Simulation summary

Task: estimate the harmonic transition-state theory on optB88-vdW//rev-vdW-DF2 result for (CH₃)₃CNH₂* → CH₃C(CH₂)(CH₃)NH₂* + H* on Ru(0001) with 1.9 chd per nm² (1.59 nm² cell, chd: 1,3-cyclohexadiene) (remark: the same calculation in rev-vdW-DF2 missed its lab check on clean surfaces' barriers; may be too fast, as any rise to the separated fragments isn't counted).
Answer: lg(k_fwd/s⁻¹) at 200 °C 5.4, lg(k_fwd/s⁻¹) at 300 °C 6.6 and lg(k_fwd/s⁻¹) at 400 °C 7.4

Task: estimate the harmonic transition-state theory on r²SCAN+rVV10//rev-vdW-DF2 result for SiHF₂* ⟶ SiF₂* + H* on the Si-terminated ZrSi₂(021) surface (c < a < b) (remark: the same calculation in rev-vdW-DF2 missed its lab check on barriers).
Answer: lg(k_fwd/s⁻¹) at 200 °C 7.0, lg(k_fwd/s⁻¹) at 300 °C 8.0, lg(k_fwd/s⁻¹) at 400 °C 8.8 and log10 of the reverse rate coefficient in s⁻¹ per surface site at 300 °C, for unit coverages of the reacting species 3.5

Q: What does harmonic transition-state theory on RPBE//rev-vdW-DF2 give for scission of surface-bound Mo(CH₂CHCH₂)(CO)₂ into surface-bound Mo(CO)₂ and CH₂CHCH₂ on Mo(111) (remark: the barrier may be far too high, as the path may not begin at the reactant's lowest pose)?
A: The lg(k_fwd/s⁻¹) at 200 °C is 6.2, the lg(k_fwd/s⁻¹) at 300 °C is 7.6, the lg(k_fwd/s⁻¹) at 400 °C is 8.6 and the log10 of the reverse rate coefficient in s⁻¹ per surface site at 300 °C, for unit coverages of the reacting species is 9.2.

Q: What does harmonic transition-state theory on RPBE//rev-vdW-DF2 give for the reaction CH2CCHC* → CH2C* + CHC* on Ir(111) precovered with 3.9 N per nm² (1.03 nm² cell)?
A: The lg(k_fwd/s⁻¹) at 200 °C is -1.1, the lg(k_fwd/s⁻¹) at 300 °C is 1.6, the lg(k_fwd/s⁻¹) at 400 °C is 3.4 and the log10 of the reverse rate coefficient in s⁻¹ per surface site at 300 °C, for unit coverages of the reacting species is 3.7.

Task: estimate the harmonic transition-state theory on RPBE//rev-vdW-DF2 result for the reaction Al(CH3)3* → Al(CH3)2* + CH3* on Al-terminated γ-TiAl(110) precovered with 17.5 F per nm² (1.37 nm² cell) (remark: the surface itself rearranges; an adsorbed state may be short-lived; the layer has a lower arrangement that the search missed; the barrier may be too high, as the path starts above the reactants' lowest state; the search may have missed a lower arrangement of the layer; may include a further rebuilding of the surface).
Answer: lg(k_fwd/s⁻¹) at 200 °C 1.6, lg(k_fwd/s⁻¹) at 300 °C 3.4 and lg(k_fwd/s⁻¹) at 400 °C 4.7

Q: What does harmonic transition-state theory on rev-vdW-DF2 give for the reaction N2* → 2 N* on Al-terminated D023-ZrAl3(110) (remark: this method missed its lab check on barriers)?
A: The lg(k_fwd/s⁻¹) at 200 °C is 10.2, the lg(k_fwd/s⁻¹) at 300 °C is 10.7, the lg(k_fwd/s⁻¹) at 400 °C is 11.1, the log10 of the reverse rate coefficient in s⁻¹ per surface site at 300 °C, for unit coverages of the reacting species is -8.0 and the base-10 logarithm of the reactive sticking coefficient at 300 °C is -0.1.

Task: estimate the harmonic transition-state theory on r²SCAN+rVV10//rev-vdW-DF2 result for the reaction Rh(acac)(cod)* → Rh(CH3C(O)CHC(CH2)O)(cod)* + H* on Rh(211) precovered with 4.5 Si per nm² (1.78 nm² cell, acac: acetylacetonate, cod: 1,5-cyclooctadiene) (remark: the same calculation in rev-vdW-DF2 missed its lab check on clean surfaces' barriers; the slab's lower magnetic state isn't used; may be too fast, as any rise to the separated fragments isn't counted).
Answer: lg(k_fwd/s⁻¹) at 200 °C 6.6, lg(k_fwd/s⁻¹) at 300 °C 7.7, lg(k_fwd/s⁻¹) at 400 °C 8.5 and base-10 logarithm of the reactive sticking coefficient at 300 °C 0.0

Task: estimate the harmonic transition-state theory on optB88-vdW//rev-vdW-DF2 result for the reaction AlHI2* → AlI2* + H* on Al-terminated Ni2Al3(10-11) (remark: the same calculation in rev-vdW-DF2 missed its lab check on barriers).
Answer: lg(k_fwd/s⁻¹) at 200 °C 7.2, lg(k_fwd/s⁻¹) at 300 °C 8.1, lg(k_fwd/s⁻¹) at 400 °C 8.8, log10 of the reverse rate coefficient in s⁻¹ per surface site at 300 °C, for unit coverages of the reacting species 9.6 and base-10 logarithm of the reactive sticking coefficient at 300 °C 0.0

Q: What does harmonic transition-state theory on optB88-vdW//rev-vdW-DF2 give for the reaction Co(tmeda)Cl2* → CoCl2* + tmeda* on Si-terminated CoSi2(111) (tmeda: tetramethylethylenediamine) (remark: the same calculation in rev-vdW-DF2 missed its lab check on barriers)?
A: The lg(k_fwd/s⁻¹) at 200 °C is 7.0, the lg(k_fwd/s⁻¹) at 300 °C is 8.1 and the lg(k_fwd/s⁻¹) at 400 °C is 8.9.

Task: estimate the harmonic transition-state theory on optB88-vdW//rev-vdW-DF2 result for the reaction SiH3CH3* → SiH2CH3* + H* on Si-terminated tetragonal WSi2(112) precovered with 12.9 O per nm² (1.24 nm² cell) (remark: the same calculation in rev-vdW-DF2 missed its lab check on clean surfaces' barriers; the surface itself rearranges; may include a further rebuilding of the surface).
Answer: lg(k_fwd/s⁻¹) at 200 °C 0.0, lg(k_fwd/s⁻¹) at 300 °C 2.1, lg(k_fwd/s⁻¹) at 400 °C 3.6, log10 of the reverse rate coefficient in s⁻¹ per surface site at 300 °C, for unit coverages of the reacting species 1.8 and base-10 logarithm of the reaction probability per incident gas molecule at 300 °C, if not blocked by the layer -8.0

Q: What does harmonic transition-state theory on rev-vdW-DF2 give for the reaction AlH3(N(CH3)3)* → AlH3* + N(CH3)3* on Al-terminated θ-CuAl2(001) precovered with 0.5 iPr-amd per nm² (1.83 nm² cell, iPr-amd: N,N'-diisopropylacetamidinate) (remark: this method missed its lab check on clean surfaces' barriers; only an estimate, as no saddle converged; may be too fast, as any rise to the separated fragments isn't counted)?
A: The lg(k_fwd/s⁻¹) at 200 °C is 6.5, the lg(k_fwd/s⁻¹) at 300 °C is 7.7, the lg(k_fwd/s⁻¹) at 400 °C is 8.5 and the base-10 logarithm of the reaction probability per incident gas molecule at 300 °C, if not blocked by the layer is 0.0.

Task: estimate the harmonic transition-state theory on r²SCAN+rVV10//rev-vdW-DF2 result for the reaction C6H6* → cyclo[CCHCHCHCHCH]* + H* on Si/Ti-terminated C54-TiSi2(131) (axes a < b < c) (remark: the same calculation in rev-vdW-DF2 missed its lab check on barriers).
Answer: lg(k_fwd/s⁻¹) at 200 °C -0.9, lg(k_fwd/s⁻¹) at 300 °C 1.5, lg(k_fwd/s⁻¹) at 400 °C 3.2, log10 of the reverse rate coefficient in s⁻¹ per surface site at 300 °C, for unit coverages of the reacting species 1.9 and base-10 logarithm of the reactive sticking coefficient at 300 °C -3.0

Task: estimate the harmonic transition-state theory on RPBE//rev-vdW-DF2 result for the reaction cyclo[CH(SiCl)CHCHCHCH]* → (Cp)* + SiCl* on Si-terminated Mo₅Si₃(110).
Answer: lg(k_fwd/s⁻¹) at 200 °C 4.4, lg(k_fwd/s⁻¹) at 300 °C 6.0, lg(k_fwd/s⁻¹) at 400 °C 7.1 and log10 of the reverse rate coefficient in s⁻¹ per surface site at 300 °C, for unit coverages of the reacting species 9.0

Q: What does harmonic transition-state theory on r²SCAN+rVV10//rev-vdW-DF2 give for TiBr₄(ads) → TiBr₃(ads) + Br(ads) on Al-terminated Al₃Ti(110), CH₃CH(CH₂)CH₃-precovered at 3.6 nm⁻² (1.4 nm² cell) (remark: the same calculation in rev-vdW-DF2 missed its lab check on clean surfaces' barriers; the program warned about an electronic state; an adsorbed state may be short-lived; the layer rearranges into a higher form than its reference, and a lower one may exist; may be too fast, as any rise to the separated fragments isn't counted)?
A: The lg(k_fwd/s⁻¹) at 200 °C is 4.0, the lg(k_fwd/s⁻¹) at 300 °C is 5.3 and the lg(k_fwd/s⁻¹) at 400 °C is 6.2.

Q: What does harmonic transition-state theory on RPBE//rev-vdW-DF2 give for the reaction Pt(MeCp)(CH3)3* + H* → Pt(MeCp)(CH3)2* + CH4* on Pt(111)?
A: The log10 k_fwd (s⁻¹ per site, unit coverages) at 200 °C is -0.9, the log10 k_fwd (s⁻¹ per site, unit coverages) at 300 °C is 1.6 and the log10 k_fwd (s⁻¹ per site, unit coverages) at 400 °C is 3.4.

Task: estimate the harmonic transition-state theory on RPBE//rev-vdW-DF2 result for Ta(CH₃)₃Cl₂* → Ta(CH₂)(CH₃)₂Cl₂* + H* on Cl-precovered, Si-terminated TaSi₂(101̄2) (7.9 Cl/nm²) (1.53 nm² cell) (remark: the surface itself rearranges; the layer rearranges into a lower form than its reference; counts from the reactant's rearranged layer; the top may be too high, as its layer is in a higher form than the reactant's; may include a further rebuilding of the surface; may be too fast, as any rise to the separated fragments isn't counted; the reactant is unbound in this method, so this means little).
Answer: lg(k_fwd/s⁻¹) at 200 °C -20.7, lg(k_fwd/s⁻¹) at 300 °C -15.1 and lg(k_fwd/s⁻¹) at 400 °C -11.1

Task: estimate the harmonic transition-state theory on rev-vdW-DF2 result for SiH₃N(CH₃)₂* dissociation into N(CH₃)₂* and SiH₃* on the Si/Ti-terminated Ti₅Si₃(0001) surface (remark: this method missed its lab check on barriers; the program warned about an electronic state; it probably has a faster way to split).
Answer: lg(k_fwd/s⁻¹) at 200 °C 7.1, lg(k_fwd/s⁻¹) at 300 °C 8.2, lg(k_fwd/s⁻¹) at 400 °C 9.0, log10 of the reverse rate coefficient in s⁻¹ per surface site at 300 °C, for unit coverages of the reacting species 3.3 and base-10 logarithm of the reactive sticking coefficient at 300 °C 0.0

Task: estimate the harmonic transition-state theory on r²SCAN+rVV10//rev-vdW-DF2 result for the reaction Sc(Me-amd)Cp2* → Sc(cyclo[CCHCHCHCH])(Me-amd)(Cp)* + H* on Al/Sc-terminated Al3Sc(111) precovered with 10.3 Sc per nm² (2.03 nm² cell, Me-amd: N,N'-dimethylacetamidinate) (remark: the same calculation in rev-vdW-DF2 missed its lab check on clean surfaces' barriers; may include the slab's own magnetism; the program warned about an electronic state; an adsorbate's ring lies on the surface, and has nearly left its metal; an adsorbed state may be short-lived; it may split as it lands; the barrier may be far too high, as the path may not begin at the reactant's lowest pose; the surface itself rearranges; the barrier may be far too high, as the top wasn't joined to the reactant; no saddle, as the path falls straight to the products; may be too fast, as any rise to the separated fragments isn't counted).
Answer: lg(k_fwd/s⁻¹) at 200 °C 12.3, lg(k_fwd/s⁻¹) at 300 °C 12.2 and lg(k_fwd/s⁻¹) at 400 °C 12.2

Q: What does harmonic transition-state theory on rev-vdW-DF2 give for Al(CH₃CH(CH₂)CH₃)3Cl* → Al(CH₃CH(CH₂)CH₃)3* + Cl* on the Al/Cu-terminated η2-CuAl(001) surface (axis setting b < c < a) (remark: this method missed its lab check on barriers)?
A: The lg(k_fwd/s⁻¹) at 200 °C is 6.5, the lg(k_fwd/s⁻¹) at 300 °C is 7.7 and the lg(k_fwd/s⁻¹) at 400 °C is 8.5.

Q: What does harmonic transition-state theory on rev-vdW-DF2 give for the reaction Co(iPr-amd)2* → Co(iPr-amd)* + iPr-amd* on Co/Si-terminated CoSi(100) precovered with 20.5 Co per nm² (1.56 nm² cell, iPr-amd: N,N'-diisopropylacetamidinate) (remark: this method missed its lab check on clean surfaces' barriers; only an estimate, as no saddle converged; may be too fast, as any rise to the separated fragments isn't counted)?
A: The lg(k_fwd/s⁻¹) at 200 °C is 2.8, the lg(k_fwd/s⁻¹) at 300 °C is 4.5, the lg(k_fwd/s⁻¹) at 400 °C is 5.7 and the base-10 logarithm of the reactive sticking coefficient at 300 °C is 0.0.

Task: estimate the harmonic transition-state theory on RPBE//rev-vdW-DF2 result for SiI₃CH₂CHCH₂* → CH₂CHCH₂* + SiI₃* on the Ni/Si-terminated NiSi(010) surface (b < a < c) (remark: only an estimate, as no saddle converged).
Answer: lg(k_fwd/s⁻¹) at 200 °C 4.7, lg(k_fwd/s⁻¹) at 300 °C 6.4, lg(k_fwd/s⁻¹) at 400 °C 7.5 and base-10 logarithm of the reactive sticking coefficient at 300 °C -9.5

Q: What does harmonic transition-state theory on r²SCAN+rVV10//rev-vdW-DF2 give for the reaction Si3H8* → SiH3SiH2* + SiH3* on Ru/Si-terminated CsCl-type RuSi(110) precovered with 7.2 Cl per nm² (0.97 nm² cell) (remark: the same calculation in rev-vdW-DF2 missed its lab check on clean surfaces' barriers; the surface itself rearranges; the layer rearranges into a higher form than its reference, and a lower one may exist; it may split as it lands; only an estimate, as no saddle converged)?
A: The lg(k_fwd/s⁻¹) at 200 °C is 5.0, the lg(k_fwd/s⁻¹) at 300 °C is 6.4 and the lg(k_fwd/s⁻¹) at 400 °C is 7.3.

Task: estimate the harmonic transition-state theory on r²SCAN+rVV10//rev-vdW-DF2 result for H₂O* + I* → HI* + OH* on Mo/Si-terminated tetragonal MoSi₂(110) (remark: the same calculation in rev-vdW-DF2 missed its lab check on barriers).
Answer: log10 k_fwd (s⁻¹ per site, unit coverages) at 200 °C 2.9, log10 k_fwd (s⁻¹ per site, unit coverages) at 300 °C 4.3, log10 k_fwd (s⁻¹ per site, unit coverages) at 400 °C 5.4 and log10 of the reverse rate coefficient in s⁻¹ per surface site at 300 °C, for unit coverages of the reacting species 11.8

Task: estimate the harmonic transition-state theory on r²SCAN+rVV10//rev-vdW-DF2 result for the reaction C2H5* → CH3* + CH2* on Al/Ru-terminated RuAl(110) (remark: the same calculation in rev-vdW-DF2 missed its lab check on barriers; the slab's lower magnetic state isn't used).
Answer: lg(k_fwd/s⁻¹) at 200 °C 1.0, lg(k_fwd/s⁻¹) at 300 °C 3.2, lg(k_fwd/s⁻¹) at 400 °C 4.8 and log10 of the reverse rate coefficient in s⁻¹ per surface site at 300 °C, for unit coverages of the reacting species 2.2

Task: estimate the harmonic transition-state theory on RPBE//rev-vdW-DF2 result for the reaction Si(CH3)2(OC(CF3)(CHC(CF3)(O)))* → hfac* + Si(CH3)2* on Cu(111) (hfac: hexafluoroacetylacetonate).
Answer: lg(k_fwd/s⁻¹) at 200 °C 13.0, lg(k_fwd/s⁻¹) at 300 °C 13.1, lg(k_fwd/s⁻¹) at 400 °C 13.1 and log10 of the reverse rate coefficient in s⁻¹ per surface site at 300 °C, for unit coverages of the reacting species 9.0

Q: What does harmonic transition-state theory on r²SCAN+rVV10//rev-vdW-DF2 give for Al(CH₃)₃I* → Al(CH₃)₃* + I* on C-precovered, Al-terminated Al₃Ta(110) (8.6 C/nm²) (1.4 nm² cell) (remark: the same calculation in rev-vdW-DF2 missed its lab check on clean surfaces' barriers; the surface itself rearranges; the layer rearranges into a lower form than its reference; an adsorbate has partly split; the layer has a lower arrangement that the search missed; counts from the reactant's rearranged layer; may include a further rebuilding of the surface; the saddle is mainly another motion than the bond's breaking)?
A: The lg(k_fwd/s⁻¹) at 200 °C is 11.2, the lg(k_fwd/s⁻¹) at 300 °C is 11.4 and the lg(k_fwd/s⁻¹) at 400 °C is 11.6.

Q: What does harmonic transition-state theory on optB88-vdW//rev-vdW-DF2 give for the reaction Si₂Cl₆* → 2 SiCl₃* on Si-terminated NbSi₂(101̄2) precovered with 5.2 I per nm² (1.53 nm² cell) (remark: the same calculation in rev-vdW-DF2 missed its lab check on clean surfaces' barriers; only an estimate, as no saddle converged; may be too fast, as any rise to the separated fragments isn't counted)?
A: The lg(k_fwd/s⁻¹) at 200 °C is -6.6, the lg(k_fwd/s⁻¹) at 300 °C is -3.3, the lg(k_fwd/s⁻¹) at 400 °C is -1.0 and the base-10 logarithm of the reaction probability per incident gas molecule at 300 °C, if not blocked by the layer is -13.8.